Computed values

crystal & case & method & remark & shift on doping of the fourth-lowest level into which the valence band edge splits (majority spin) [eV] & spectral weight of the fourth-lowest level into which the valence band edge splits (majority spin) [%] \\
\hline
Si-doped cubic BN (F-43m) with 3.12% of the N sites substituted (2.7×10²¹ cm⁻³) & neutral impurities periodically arranged on sites of 3m symmetry, undoped crystal's r2SCAN cell dimensions, no spin-orbit interaction & HSE06 on r²SCAN geometries & not checked against measurements; another form is close in energy, and other methods may prefer it & 1.669 & 16 \\